Simulation summary

With r²SCAN, we obtain for the tetragonal MnCoGa (101) surface in I4mm (half a plane of Mn termination above Co and, on the other side, half a plane of Mn termination above Ga) a mean surface energy of 1.99 J/m² and a mean tensile surface stress averaged over directions of 2.0 N/m. Calculations on the (001) surface of tetragonal Na3PS4 in P-421c (ending in 2 S over Na) with r²SCAN yield an outer atoms move out from slab middle (S) of 0.10 Å. With HSE06, we obtain for an Al atom occupying a Hf lattice site next to a Si atom occupying a Hf lattice site (Al_Hf–Si_Hf) in monoclinic hafnia in P21/c (remark: the host may rearrange around Al_Hf–Si_Hf(+2); the host may rearrange around Al_Hf(+1)) a binding energy (positive if they attract) (Al_Hf(+1) + Si_Hf(+1) → Al_Hf–Si_Hf(+2)) of 0.71 eV. With r²SCAN with HSE06 band edges, we obtain for a F atom occupying an O lattice site (F_O) in monoclinic monocalcium aluminate in P21/m (2e (0.04, 0.25, 0.7), under optimal growth conditions for forming this defect) a formation energy with Fermi level in mid gap of 0.18 eV.